Simulation summary

compound	space group	functional	atomic volume [A^3/atom]
TiAl$_{3}$NiY$_{3}$O$_{12}$	Ia-3, No. 206	r2SCAN	11.3